DFT results

Within r²SCAN, a C-on-Si antisite defect paired with the H interstitial (C_Si–H_i) in 4H-SiC (lowest-energy configuration for each charge state) (remark: not checked against measurements) is found to have a relaxation volume of the defect with charge -1, electron chemical potential at the VBM of -1.1 Å^3, a charge-state -1 relaxation volume, Fermi level pinned to the conduction band edge of -1.5 Å^3, a ∂E^f/∂ε_biax, (001) plane, tensile ε > 0, q = -1, EF = VBM of -27 meV/%, a strain sensitivity of the defect formation energy under [100] uniaxial tensile stress, signed minimum over orientations (q = -1, Fermi level at VBM) of -68 meV/% and a strain coefficient of the formation energy (tension positive) for uniaxial loading along [100] with free lateral relaxation, most positive over orientations, charge -1, Fermi level at EV of 104 meV/%.

Within r²SCAN, the H interstitial (H_i) in Mo (in the lowest-energy configuration along its migration path) (remark: the same calculation in PBEsol missed its lab check) is found to have a relaxation volume of 3.0 Å^3.

A Hf dopant on an Al site (Hf_Al) in AlN (lowest-energy configuration for each charge state) was studied in HSE (remark: not checked against measurements), where its relaxation volume of the defect with charge +1, electron chemical potential at the VBM equals 7.9 Å^3, its charge-state +1 relaxation volume, Fermi level pinned to the conduction band edge equals 14.9 Å^3, its ∂E^f/∂ε_biax, (001) plane, tensile ε > 0, q = +1, EF = VBM equals -108 meV/% and its slope of defect formation energy vs. tensile strain, uniaxial stress along [100], charge +1, Fermi level at the valence band edge equals -38 meV/%.

Within r²SCAN, a Fe dopant on a Si site (Fe_Si) in α-quartz SiO2 (lowest-energy configuration for each charge state) (remark: not checked against measurements) is found to have a relaxation volume of the defect with charge +1, electron chemical potential at the VBM of -2.7 Å^3 and a charge-state +1 relaxation volume, Fermi level pinned to the conduction band edge of 12.3 Å^3.

He migration by the interstitial mechanism in NiSi [Pnma] (on the way He takes a site of Si and pushes that atom out, at the highest saddle for diffusion along [010], He next to 4 Ni and 3 Si, host Si displaced off the lattice sites) was studied in r²SCAN (remark: rough, from a coarse k-mesh), where its relaxation volume equals 10.1 Å^3.

A Mg dopant on an Al site (Mg_Al) in NiAl [Pm-3m, no. 221] was studied in r²SCAN, where its ΔV_rel, 216-site supercell equals 3.3 Å^3, its minimum interatomic distance between the defect atom and Ni equals 2.55 Å and its Bader charge of the Mg defect atom equals 1.60 e.

Within r²SCAN, interstitial Al in Al3Ir [P63/mmc] (Al-Al dumbbell on Al's site, oriented about ⟨110⟩) (remark: the crystal distorts easily, so it may depend on the cell) is found to have a ΔV_rel, 144-site supercell of 13.4 Å^3.

Within HSE, a B dopant on a Ga site paired with a F dopant on a N site (B_Ga–F_N) in GaN (lowest-energy configuration for each charge state) (remark: not checked against measurements) is found to have a relaxation volume of the defect with charge 0 of -7.1 Å^3, a strain derivative of the formation energy in charge state 0 under tensile biaxial strain in the (001) plane of 455 meV/% and a strain derivative of the defect formation energy under uniaxial tension along [100], charge state 0 of 155 meV/%.

A substitutional Mo dopant (Mo_Si) in Si (lowest-energy configuration for each charge state) was studied in r²SCAN, where its relaxation volume of the defect with charge 0 equals 5.9 Å^3, its strain derivative of the formation energy in charge state 0 under tensile biaxial strain in the (001) plane equals -46 meV/% and its strain derivative of the defect formation energy under uniaxial tension along [110], charge state 0 equals -21 meV/%.

Within r²SCAN, a substitutional Re dopant (Re_Au) in Au [Fm-3m, no. 225] (remark: it's magnetic in only some functionals) is found to have a ΔV_rel, 216-site supercell of -1.9 Å^3, a minimum interatomic distance between the defect atom and Au of 2.88 Å, a Bader charge of the Re defect atom of 0.73 e and a Re defect site moment along the supercell's total magnetic moment of 2.07 μB.

Within r²SCAN, an In dopant on a Ti site (In_Ti) in TiSi2 [Fddd, no. 70] (cell axes in order of increasing length a, b, c) is found to have a ΔV_rel, 192-site supercell of 10.7 Å^3, a minimum interatomic distance between the defect atom and Si of 2.72 Å and a Bader charge of the In defect atom of 0.36 e.

A Co dopant on a Mg site (Co_Mg) in MgO (lowest-energy configuration for each charge state) was studied in r²SCAN (remark: a doubtful electronic state; not checked against measurements), where its relaxation volume of the defect with charge 0 equals 0.5 Å^3.

Within r²SCAN, the Cu interstitial (Cu_i) in m-HfO2 (lowest-energy configuration for each charge state) (remark: not checked against measurements) is found to have a relaxation volume of the defect with charge +1, electron chemical potential at the VBM of 5.8 Å^3, a charge-state +1 relaxation volume, Fermi level pinned to the conduction band edge of 6.7 Å^3, a ∂E^f/∂ε_biax, (001) plane, tensile ε > 0, q = +1, EF = VBM of -105 meV/% and a slope of defect formation energy vs. tensile strain, uniaxial stress along [100], charge +1, Fermi level at the valence band edge of -5 meV/%.

Within HSE, Nb on Zr's site next to a vacancy of Zr in monoclinic ZrO2 [P21/c] (in the lowest form on its migration path) (remark: a rival form or path lies close; not checked against measurements) is found to have a relaxation volume of the defect with charge -3, electron chemical potential at the VBM of 2.2 Å^3 and a charge-state -3 relaxation volume, Fermi level pinned to the conduction band edge of 3.9 Å^3.

A P dopant on a Ge site paired with a P dopant on a Si site (P_Ge–P_Si) in zinc-blende SiGe (atomically ordered alloy, global-minimum geometry for each charge state q) was studied in r²SCAN (remark: not checked against measurements), where its relaxation volume of the defect with charge +1, electron chemical potential at the VBM equals -2.6 Å^3, its charge-state +1 relaxation volume, Fermi level pinned to the conduction band edge equals -5.4 Å^3, its ∂E^f/∂ε_biax, (001) plane, tensile ε > 0, q = +1, EF = VBM equals 18 meV/%, its strain sensitivity of the defect formation energy under [110] uniaxial tensile stress, signed minimum over orientations (q = +1, Fermi level at VBM) equals -29 meV/% and its strain coefficient of the formation energy (tension positive) for uniaxial loading along [110] with free lateral relaxation, most positive over orientations, charge +1, Fermi level at EV equals 46 meV/%.

A Ru dopant on a Ni site (Ru_Ni) in fluorite-type NiSi2 was studied in GGA-PBEsol (remark: not checked against measurements), where its relaxation volume equals 3.1 Å^3, its rate of change of formation energy with (001) in-plane biaxial tensile strain equals -18 meV/% and its slope of defect formation energy vs. axial tensile strain, uniaxial stress in the [100] direction equals -5 meV/%.